Calculated properties

compound	space group	case	method	remark	defect formation enthalpy ΔH_f [eV]
Cd2SeTe	Pmm2	neutral Cd vacancy (site 1 of 6), 24-atom cell, from the pure elements	LDA	-	3.16
orthorhombic Co1 Hf3	No. 63	neutral Co monovacancy, 24-atom cell, Co-rich	LDA	doubtful: it includes the strain energy of another functional's geometry	2.12
monoclinic Na5 Np1 O6	No. 12	neutral Np antisite on the Na site (site 2 of 3), 36-atom cell, from the pure elements	PBEsol	-	-3.77
orthorhombic Ag2 Bi1 Cs4 P1	No. 38	neutral Ag antisite on the Bi site, 32-atom cell, from the pure elements	r2SCAN+D3(BJ)+SOC	doubtful: it includes the strain energy of another functional's geometry	2.69
tetragonal Ge1 Mg1 V1	No. 129	neutral interstitial Ge, 24-atom cell, from the pure elements	LDA	doubtful: it includes the strain energy of another functional's geometry	2.21
FrRb2Br3	P-3m1	neutral Fr vacancy, 24-atom cell, from the pure elements	N12	-	4.28
rhombohedral Al3 Hf2 Ir1	No. 166	neutral Hf monovacancy, 24-atom cell, from the pure elements	PBEsol	-	3.22
rhombohedral Co7 Mo3 Nb1 W2	No. 160	neutral Co antisite on the Nb site, 52-atom cell, from the pure elements	r2SCAN	-	0.28
monoclinic K1 S5 Ta1	No. 14	neutral interstitial S, 56-atom cell, from the pure elements	LDA	doubtful: it includes the strain energy of another functional's geometry	0.03
tetragonal Pd1 Zn8	No. 139	neutral Zn monovacancy (next to 2 Pd and 10 Zn), 27-atom cell, Zn-rich	r2SCAN	-	0.32
tetragonal Ag1 Al6	No. 139	neutral Al monovacancy (site 3 of 3), 35-atom cell, Ag-rich	r2SCAN	-	0.62
tetragonal In3 Ti4 W1	No. 123	neutral W antisite on the In site (13-fold site), 32-atom cell, from the pure elements	HSE06	doubtful: it includes the strain energy of another functional's geometry	0.27
tetragonal C1 N7 Zr8	No. 123	neutral N monovacancy (site 4 of 4), 32-atom cell, from the pure elements	HSE06	doubtful: it includes the strain energy of another functional's geometry	3.23
monoclinic ordered Ga0.5Al0.5As	No. 8	neutral As antisite on the Ga site, 40-atom cell, from the pure elements	HSE06	doubtful: it includes the strain energy of another functional's geometry	0.48
tetragonal As2 Cd1 Rb2 Sr1	No. 115	neutral Rb monovacancy, 24-atom cell, from the pure elements	PBEsol	-	2.10
tetragonal As3 Au1 La2 Rh4	No. 115	neutral Rh monovacancy (site 3 of 3), 30-atom cell, from the pure elements	HSE06	doubtful: it includes the strain energy of another functional's geometry	-0.18
orthorhombic K1 Na1 Pd1 S2	No. 36	neutral Na monovacancy, 50-atom cell, from the pure elements	HSE06	doubtful: it includes the strain energy of another functional's geometry	2.88
trigonal As1 Ca1 Cu1	No. 157	neutral Ca monovacancy, 27-atom cell, from the pure elements	OFR2	doubtful: it includes the strain energy of another functional's geometry	3.49
cubic ordered NbW0.5Mo0.5	No. 216	neutral Nb monovacancy (next to 4 Mo and 4 Nb), 32-atom cell, from the pure elements	r2SCAN	-	3.42
monoclinic Ge2 N8 Si1 Sn3	No. 8	neutral N monovacancy (site 6 of 6), 28-atom cell, from the pure elements	PET-OMAD-S (machine-learned potential)	-	1.28
Sc3Zr	C2/m	neutral N interstitial, 32-atom cell, Sc-rich	HSE06	doubtful: it includes the strain energy of another functional's geometry	-3.90
monoclinic As1 Ga3 In1 P3	No. 6	neutral Ga monovacancy (site 3 of 3), 32-atom cell, from the pure elements	vdW-DF-cx	doubtful: it includes the strain energy of another functional's geometry	3.54
tetragonal Mo2 N4 Ta3 W1	No. 99	neutral W antisite on the Mo site (14-fold site), 40-atom cell, from the pure elements	PBEsol	doubtful	0.34
orthorhombic Au3 Ba4 Zn1	No. 25	neutral Au antisite on the Zn site, 32-atom cell, from the pure elements	vdW-DF3-opt2	doubtful: it includes the strain energy of another functional's geometry	-1.06